Formula  System  Theory  Remark  Result
HfO2/Si(001)  added N atom (bonded to 3 Si at 1.83 to 1.86 Å; 1.0 Å into the Si from the interface) at a Si dangling bond (backed by three Si) with N in place of the Si (charge 0; 1.0 Å into the Si from the interface) in a stack  HSE06 ΔSCF  atoms' shifts narrowly missed their lab check; one small model of the interface  core-level N 1s binding energy (from the valence band maximum of Si, calibrated to one measured line) 397.15 eV
adsorbate-free β-Si3N4(0001)  N atom (in C6H18N3Si; bonded to 2 C and Si) of reacted SiH(NMe2)3 (split into C6H18N3Si (on N and Si) and H (on N)), coverage 0.67 per nm²  r²SCAN ΔSCF on r²SCAN+rVV10 geometries  its lab check passed, but had no case like this; the surface is metastable, as it has a lower form; other products may be lower  core-level N 1s binding energy (from the vacuum level of the adsorbate-free surface, calibrated to one measured line) 403.84 eV; core-level N 1s binding-energy shift (relative to the substrate's own line) 1.21 eV; initial-state part of the N 1s shift (relative to the substrate's own line) 0.77 eV; final-state (screening) part of the N 1s shift (relative to the substrate's own line) 0.44 eV
clean p(2×2)-reconstructed Si0.5Ge0.5(100) surface with asymmetric dimers  N atom (in C2H6N; bonded to 2 C, and to Si of the surface) of reacted Sn(NMe2)4 (split into C6H18N3Sn (on Ge and Si) and C2H6N (on Si)), coverage 0.82 per nm²  r²SCAN ΔSCF on r²SCAN+rVV10 geometries  its lab check passed, but had no case like this; one random arrangement of the alloy; other products may be lower  core-level N 1s binding energy (from the vacuum level of the adsorbate-free surface, calibrated to one measured line) 403.23 eV
Ge(100)-(2×1), with one H on each dimer atom  N atom (in F2N; bonded to 2 F, and to Ge of the surface) of reacted NF3 (split into F2N (on Ge) and F (on Ge)), coverage 0.78 per nm²  r²SCAN ΔSCF on r²SCAN+rVV10 geometries  other products may be lower; less sure, as electrons probably drifted into a level that the hole pulls down  core-level N 1s binding energy (from the vacuum level of the adsorbate-free surface, calibrated to one measured line) 406.34 eV
bare TiN(100)  N atom (in H3N2; bonded to H and N, and to Ti of the surface) of the adsorbed product of the step N2H4 → NHNH2* + H* (N2H4 dissociates at a bond to H), coverage 0.86 per nm²  r²SCAN ΔSCF on r²SCAN+rVV10 geometries  its lab check passed, but had no case like this; the program warned about the relaxation's electronic state; the product may have lower forms  core-level N 1s binding energy (from the Fermi level, calibrated to one measured line) 398.25 eV; core-level N 1s binding-energy shift (relative to the substrate's own line) 1.03 eV; initial-state part of the N 1s shift (relative to the substrate's own line) -0.17 eV; final-state (screening) part of the N 1s shift (relative to the substrate's own line) 1.20 eV
clean AlN(10-10)  surface N atom (bonded to 3 Al, and to Ga of the adsorbate; level with the adsorbate-free surface's top heavy atom) beside intact adsorbed GaEt3, coverage 1.08 per nm²  PBEsol ΔSCF on r²SCAN+rVV10 geometries  its lab check passed, but had no case like this; at best metastable, as a reacted form is lower  core-level N 1s binding energy (from the vacuum level of the adsorbate-free surface, calibrated to one measured line) 401.28 eV; core-level N 1s binding-energy shift (relative to the substrate's own line) -0.08 eV
clean m-HfO2(-111)  N atom (bonded to 2 C and Sn; one of 2 alike) of intact adsorbed Sn(NMe2)4, coverage 0.76 per nm²  PBEsol ΔSCF on r²SCAN+rVV10 geometries  its lab check passed, but had no case like this  core-level N 1s binding energy (from the vacuum level of the adsorbate-free surface, calibrated to one measured line) 402.61 eV
bare Cu(111) slab  N atom (bonded to 3 C, and to Cu of the surface) of intact adsorbed (3-dimethylaminopropyl)dimethylindium, coverage 1.14 per nm²  r²SCAN ΔSCF on r²SCAN+rVV10 geometries  its lab check passed, but had no case like this; partly dissociated, with a bond stretched by over 18%; at best metastable, as a reacted form is lower  core-level N 1s binding energy (from the Fermi level, calibrated to one measured line) 399.54 eV
Mo(110)-(2×1) with 0.5 ML of O in threefold hollow sites  N atom (bonded to 2 C and Hf, and to Mo of the surface; one of 2 alike) of intact adsorbed Hf(NEtMe)4, coverage 0.55 per nm²  PBEsol ΔSCF on r²SCAN+rVV10 geometries  its lab check passed, but had no case like this; at best metastable, as a reacted form is lower  core-level N 1s binding energy (from the Fermi level, calibrated to one measured line) 397.86 eV
Si(100)-(2×1) with every dimer capped by one OH and one H, the OH groups aligned on one side of the row  N atom (in a molecule with no bond to the surface; bonded to N and C; accepting an H bond from O) of intact adsorbed benzotriazole, coverage 0.85 per nm²  r²SCAN ΔSCF on r²SCAN+rVV10 geometries  its lab check passed, but had no case like this; the surface is metastable, as it has a lower form; less sure, as electrons probably drifted into a level that the hole pulls down  core-level N 1s binding energy (from the vacuum level of the adsorbate-free surface, calibrated to one measured line) 404.90 eV
a-Ta2O5 (4.7 OH/nm²)  N atom (in C4H12N2Ti; bonded to 2 C and Ti; one of 2 alike) of the adsorbed product of the step O-H* + O-Ti(NMe2)3* → (O)2Ti(NMe2)2* + HNMe2 (earlier: Ti(NMe2)4 binds at O-H and loses NMe2 as HNMe2), coverage 0.79 per nm²  PBEsol ΔSCF on r²SCAN+rVV10 geometries  its lab check passed, but had no case like this; one small patch, and a learned potential made the glass; the surface is metastable, as it has a lower form; the product may have lower forms  core-level N 1s binding energy (from the vacuum level of the adsorbate-free surface, calibrated to one measured line) 402.47 eV